First-principles data

According to transition-state theory on rev-vdW-DF2//r2SCAN+rVV10 (no better than guessing on published processes), the initial uptake of bis(cyclopentadienyl)ruthenium after the inhibitor bis(dimethylamino)dimethylsilane (100 Pa; a full layer wherever it stays) on bare Ru(0001) versus amorphous SiO2 with 4.1 OH per nm² (precursor at 10 Pa) (remark: this method missed its lab check on sticking probabilities; first steps on ideal surfaces, not a film's selectivity; one patch of a glass that a learned potential made; the slab has a lower form; this approach missed its lab check on selectivity; uptake on Ru(0001) may be too high; uptake on SiO2 may be too high) has a log10 uptake rate on Ru(0001) minus log10 uptake rate on SiO2 at 150 °C of 14.1 and a log10 uptake rate on Ru(0001) minus log10 uptake rate on SiO2 at 250 °C of 11.2.